Computed values

With r2SCAN+rVV10, we obtain for ThReB$_{4}$ (space group Cmmm) a net moment of 0.00 μB/atom.

With DFT-r2SCAN, we obtain for Zr4SiAs (space group Pmc21) a net moment of 0.00 μB/atom.

With r2SCAN+rVV10, we obtain for BaCu$_{2}$ZnSe$_{3}$ (space group P4$_{2}$/mmc) a net moment of 0.00 μB/atom.

Calculations on Ca$_{3}$Al$_{2}$Si$_{3}$O$_{12}$ (space group Ia$\bar{3}$d) with DFT-r2SCAN yield a net moment of 0.00 μB/atom.

Calculations on Nb$_{3}$Te$_{2}$ (space group I4/mmm) with r2SCAN+rVV10 yield a net moment of 0.00 μB/atom.

Calculations on TiRhGe (space group Ima2) with DFT-r2SCAN yield a net moment of 0.18 μB/atom.

With DFT-r2SCAN, we obtain for Sr$_{3}$RhZn$_{3}$ (space group C2/m) a net moment of 0.00 μB/atom.

With DFT-r2SCAN, we obtain for Mg$_{3}$Ir$_{5}$B$_{2}$ (space group P4/mbm) a net moment of 0.00 μB/atom.

Calculations on ReGa$_{26}$As$_{27}$ (space group F$\bar{4}$3m) with r2SCANh yield a net moment of 0.00 μB/atom.

Calculations on Ni3P-type Ta$_{3}$Ge with DFT-r2SCAN yield a net moment of 0.00 μB/atom.

Calculations on HoSbTe$_{3}$ (space group R3m) with r2SCAN+D4 (remark: 4f moments left out) yield a net moment of 0.00 μB/atom.

Calculations on pyrite-type MgSe$_{2}$ (space group Pa$\bar{3}$) with DFT-r2SCAN yield a net moment of 0.00 μB/atom.

Calculations on CdAlSbTe (space group Pmn2$_{1}$) with r2SCAN+rVV10 yield a net moment of 0.00 μB/atom.

Calculations on SrTi$_{7}$Al$_{24}$ (space group P4/mmm) with DFT-r2SCAN yield a net moment of 0.00 μB/atom.

Calculations on SrSn$_{3}$Te$_{4}$ (space group R$\bar{3}$m) with r2SCAN+rVV10 yield a net moment of 0.00 μB/atom.

Calculations on Sc$_{16}$AgAl$_{47}$ (space group I4/mmm) with DFT-r2SCAN yield a net moment of 0.00 μB/atom.

Calculations on Ca$_{2}$Pt$_{3}$Ga (space group R$\bar{3}$m) with DFT-r2SCAN yield a net moment of 0.00 μB/atom.

Calculations on ZrOsP (space group Pnma) with OFR2 yield a net moment of 0.00 μB/atom.

With r2SCANh, we obtain for Ca$_{7}$GaMo$_{8}$O$_{32}$ (space group P1) (remark: the magnetic order is undecided) a net moment of 0.02 μB/atom.

With r2SCAN+rVV10, we obtain for barium zirconate (space group I4/mcm) a net moment of 0.00 μB/atom.

With r2SCAN+U, we obtain for Sr7SnW16O48 (space group Cm) a net moment of 0.22 μB/atom.

With DFT-r2SCAN, we obtain for MnNi$_{4}$Al$_{3}$ (space group Im$\bar{3}$m) a net moment of 0.00 μB/atom.

Calculations on YbAgSn (space group P$\bar{6}$m2) with r2SCAN+rVV10 (remark: the magnetic order is undecided) yield a net moment of 0.00 μB/atom.

With DFT-r2SCAN, we obtain for V$_{2}$Al$_{3}$ (space group P4/m) a net moment of 0.00 μB/atom.

Calculations on Y$_{3}$Mg$_{2}$Cu$_{3}$ (space group Cmcm) with DFT-r2SCAN (remark: the magnetic order is undecided) yield a net moment of 0.06 μB/atom.

With HSEsol, we obtain for Ba16HfTi7Se32 (space group Cm) a net moment of 0.00 μB/atom.

Calculations on Ba$_{2}$ZrNb$_{2}$O$_{9}$ (space group P6$_{3}$/mmc) with DFT-HSE06 yield a net moment of 0.00 μB/atom.

Calculations on MnGa2 (space group P4/mmm) with DFT-PBEsol yield a net moment of 0.00 μB/atom.

Calculations on In$_{2}$TeS$_{4}$ (space group I4/m) with r2SCAN+rVV10 yield a net moment of 0.00 μB/atom.

Calculations on Ta4In (space group C2/m) with DFT-r2SCAN yield a net moment of 0.00 μB/atom.

With DFT-PBEsol, we obtain for GeRu$_{3}$O$_{8}$ (space group Immm) a net moment of 0.00 μB/atom.

With DFT-r2SCAN, we obtain for Ho$_{4}$BiS$_{2}$ (space group Cmcm) (remark: 4f moments left out) a net moment of 0.00 μB/atom.